With HISS, we obtain for interstitial O near the interface of amorphous Al2O3 on amorphous In3GaZn2O8 (6.2 Å into the amorphous In3GaZn2O8 from interface 2, bonded to 1 In + 2 O at charge +2, bonded to 2 In + 1 Zn at charge -2) (remark: one site in one model; the glass itself may hold the carrier; the defect moves or rebonds away from this site; not converged with the cell's size; its depth differs with its charge; the same calculation in HSE06 missed its lab check) an ε(0/-2) − E_VBM, a-In3GaZn2O8 of 2.24 eV.

Calculations on O vacancy with added S near the amorphous HfO2/amorphous In3GaZn2O8 interface (0.5 angstroms inside the In3GaZn2O8 (amorphous) from interface 1) with DFT-HSE06 (remark: one site in one model; a metastable level; the glass itself may hold the carrier; includes a wider rearrangement of the stack; this method missed its lab check) yield an ε(+6/+4) − E_VBM, a-In3GaZn2O8 of 1.94 eV.